According to ωB97M-V//ωB97X-D3(BJ), the gas-phase dissociation SiH2(NCMe)⁻ (in loosely held pieces) → SiH(NCMe)⁻ + H (NCMe: acetonitrile) (remark: not checked against measurements) has a D(0 K) of 2.62 eV.

At the ωB97M-V//ωB97X-D3(BJ) level, the gas-phase dissociation Ti(OMe)⁺ → Ti + OCH3⁺ (rearranged) (remark: not checked against measurements; a ground state's spin is unsure) shows a D(0 K) of 4.93 eV.

According to ωB97M-V//ωB97X-D3(BJ), the gas-phase dissociation AlH2(NCO)⁺ → AlH(NCO) + H⁺ (remark: not checked against measurements) has a D(0 K) of 6.58 eV.

At the ωB97M-V//ωB97X-D3(BJ) level, the gas-phase dissociation InMe2(OMe)⁻ → InMe(OMe)⁻ + CH3 (remark: not checked against measurements) shows a D(0 K) of 1.43 eV.

At the ωB97M-V//ωB97X-D3(BJ) level, the gas-phase dissociation SiMe2(SH)⁺ → SiMe(SH) + CH3⁺ (remark: not checked against measurements) shows a D(0 K) of 5.70 eV.

According to ωB97M-V//ωB97X-D3(BJ), the gas-phase dissociation Hf(NH2)⁺ → Hf + NH2⁺ (remark: not checked against measurements; spin-contaminated; an atom's spin-orbit lowering may be too small) has a D(0 K) of 9.26 eV.

At the ωB97M-V//ωB97X-D3(BJ) level, the reaction Mg(CF3)Cl⁺(g) → Mg(CF3)⁺(g) + Cl(g) (remark: not checked against measurements) shows a D(0 K) of 2.24 eV.

According to ωB97M-V//ωB97X-D3(BJ), the gas-phase dissociation Fe(C4H6)⁺ → Fe + 1,3-C4H6⁺ (ligand: butadiene) (remark: not checked against measurements; unsure, as CCSD(T) disagrees) has a D(0 K) of 3.25 eV.

According to ωB97M-V//ωB97X-D3(BJ), the gas-phase dissociation MoO2Cl⁺ → MoO2⁺ + Cl (remark: not checked against measurements) has a D(0 K) of 3.73 eV.

According to ωB97M-V//ωB97X-D3(BJ), the gas-phase dissociation Si(tBu)F3⁺ → Si(tBu)F2 + F⁺ (remark: not checked against measurements) has a D(0 K) of 14.59 eV.

At the ωB97M-V//ωB97X-D3(BJ) level, GeHFCl⁻(g) → GeHCl⁻(g) + F(g) (remark: not checked against measurements) shows a D(0 K) of 5.39 eV.

At the ωB97M-V//ωB97X-D3(BJ) level, the gas-phase dissociation ZrF2(OH)⁻ → ZrF2 + OH⁻ (remark: not checked against measurements; a ground state's spin is unsure) shows a D(0 K) of 4.78 eV.

According to ωB97M-V//ωB97X-D3(BJ), the gas-phase dissociation SnMe2F⁺ → SnMe2⁺ + F (remark: not checked against measurements) has a D(0 K) of 4.62 eV.

At the ωB97M-V//ωB97X-D3(BJ) level, the gas-phase dissociation TaO(OMe)⁺ → TaO + OCH3⁺ (rearranged) (remark: not checked against measurements) shows a D(0 K) of 4.36 eV.

According to ωB97M-V//ωB97X-D3(BJ), the gas-phase dissociation GaMeBr⁺ → GaMe⁺ + Br (remark: not checked against measurements) has a D(0 K) of 3.21 eV.

According to ωB97M-V//ωB97X-D3(BJ), the gas-phase dissociation SO2F⁺ → SOF + O⁺ (remark: not checked against measurements) has a D(0 K) of 6.74 eV.

At the ωB97M-V//ωB97X-D3(BJ) level, the gas-phase dissociation BH2(SiMe3)⁺ (rearranged) → BH(SiMe3)⁺ + H (remark: not checked against measurements) shows a D(0 K) of 2.83 eV.

At the ωB97M-V//ωB97X-D3(BJ) level, the gas-phase dissociation TaO(OH)2⁺ → TaO(OH) + OH⁺ (remark: not checked against measurements; spin-contaminated) shows a D(0 K) of 10.70 eV.

According to ωB97M-V//ωB97X-D3(BJ), the gas-phase dissociation Al(OAc)2⁻ (rearranged) → Al(OAc) + OAc⁻ (remark: not checked against measurements) has a D(0 K) of 1.82 eV.

According to ωB97M-V//ωB97X-D3(BJ), the removal of one neutral hydrogen atom from a free, rearranged Nb(O)H2⁺ ion to leave Nb(O)H⁺ (remark: not checked against measurements; a ground state's spin is unsure) has a D(0 K) of 2.61 eV.

At the ωB97M-V//ωB97X-D3(BJ) level, the gas-phase dissociation Si(NMe2)4⁺ → Si(NMe2)3 + NMe2⁺ (remark: not checked against measurements; a ground state's spin is unsure; the ion is taken intact, though it has a lower isomer) shows a D(0 K) of 5.85 eV.

At the ωB97M-V//ωB97X-D3(BJ) level, the gas-phase dissociation HfCl3(NMe2)⁺ → HfCl3⁺ + NMe2 (remark: not checked against measurements) shows a D(0 K) of 3.44 eV.

According to ωB97M-V//ωB97X-D3(BJ), GeOBr2⁻(g) → GeBr2⁻(g) + O(g) (remark: not checked against measurements) has a D(0 K) of 4.30 eV.

At the ωB97M-V//ωB97X-D3(BJ) level, the gas-phase dissociation GeH2(vinyl)⁻ → GeH(vinyl)⁻ + H (remark: not checked against measurements) shows a D(0 K) of 2.91 eV.

At the ωB97M-V//ωB97X-D3(BJ) level, the gas-phase fragmentation [ReO3(OH)]⁺ → [ReO3]⁺ + OH (remark: not checked against measurements) shows a D(0 K) of 3.65 eV.

At the ωB97M-V//ωB97X-D3(BJ) level, the gas-phase dissociation Pt(CO)2(PF3)⁻ → Pt(CO)(PF3)⁻ + CO (remark: not checked against measurements) shows a D(0 K) of 1.52 eV.

At the ωB97M-V//ωB97X-D3(BJ) level, TaF5(C2H4)⁻(g) → TaF4(C2H4)⁻(g) + F(g) (remark: not checked against measurements) shows a D(0 K) of 4.73 eV.

According to ωB97M-V//ωB97X-D3(BJ), the gas-phase dissociation SiMe2I⁻ → SiMe2⁻ + I (remark: not checked against measurements) has a D(0 K) of 3.74 eV.

According to ωB97M-V//ωB97X-D3(BJ), the gas-phase dissociation HfH(vinyl)3⁺ (rearranged) → Hf(vinyl)3⁺ + H (remark: not checked against measurements) has a D(0 K) of 2.43 eV.

According to ωB97M-V//ωB97X-D3(BJ), loss of neutral NH2 from gas-phase Re(NH2)⁺ to give Re⁺ (remark: not checked against measurements; unsure, as CCSD(T) disagrees) has a D(0 K) of 3.26 eV.

According to ωB97M-V//ωB97X-D3(BJ), the gas-phase dissociation InH2(NMe2)⁺ → InH(NMe2)⁺ + H (remark: not checked against measurements) has a D(0 K) of 2.20 eV.

According to ωB97M-V//ωB97X-D3(BJ), the gas-phase dissociation InH2(hmds)⁺ → InH2⁺ + hmds (hmds: bis(trimethylsilyl)amido) (remark: not checked against measurements) has a D(0 K) of 2.47 eV.